an O vacancy near the interface of SiO2 on relaxed Si0.25Ge0.75(001), 3.1 Å into the amorphous SiO2 from interface 1, at a site bonded to 2 Si / HISS (remark: one site in one model; shallow levels aren't counted) / charge state stable throughout the band gap of Si$_{0.25}$Ge$_{0.75}$: 0.00 e